DFT results

WTeSe, 2D sheet | PBEsol | lowest q = 0 optical phonon frequency ν$_{opt}$ (minus sign if imaginary): 81.50 cm⁻¹
ZnTe [F-43m], +1.5% biaxial strain in the (110) plane | PBEsol | lowest q = 0 optical phonon frequency ν$_{opt}$ (minus sign if imaginary): 172.3 cm⁻¹
zinc-blende HgSe [F$\bar{4}$3m], (001) biaxial strain, ε$_{∥}$ = +4.5%, ε$_{⊥}$ = 0 | PBE | lowest q = 0 optical phonon frequency ν$_{opt}$ (minus sign if imaginary): 88.08 cm⁻¹
TaS$_{2}$ (tantalum sulfide), 2D sheet | r2SCAN | lowest q = 0 optical phonon frequency ν$_{opt}$ (minus sign if imaginary): 223.3 cm⁻¹